Simulation summary

[PBEsol] cubic Ta-Pt compound TaPt3 (Pm-3m): elastic Debye temperature = 268.1 K
[r2SCAN] orthorhombic Al2In2PAsSb2 (Fmm2), +2% axial strain in the [100] direction: volume = 28 Å³/atom
[r2SCAN] tetragonal Al2CO (aluminum monoxycarbide) (I-42d): hole mass (harmonic mean over directions) = 1.310 m_e, energy relative to the R-3m structure = 20.30 meV/atom
[r2SCAN] Ra2MgSeO6 (Fm-3m): volume = 13 Å³/atom
[SOGGA] HfTaN2 (I41/amd): formation energy = -1.5 eV/atom
[evGW0@r2SCAN] orthorhombic scandium gallium aluminum nitride ScGa2AlN4 (Cmmm), (010) biaxial strain, ε = +3%: calculated smallest direct gap = 1.425 eV
[PBEsol] LaPtAs (I41md): lowest optical phonon at the zone centre (negative if imaginary) = 39.09 cm⁻¹
[r2SCAN] trigonal Ca-In-Ga compound CaIn2Ga2 (P-3m1): volume = 25 Å³/atom
[AM05] trigonal lithium strontium rhodium fluoride LiSrRhF6 (P312) (remark: doubtful): electron effective mass = 5.50 m_e
[SOGGA11] trigonal Na3IF2 (P-3m1): volume = 22 Å³/atom
[r2SCAN] monoclinic SrLi2GeS2Se2 (C2): calculated band gap = 2.0 eV
[r2SCAN] trigonal Zr3Se4Te2 (P-3m1) (remark: doubtful: it includes the strain energy of another functional's geometry): formation energy = -1.4 eV/atom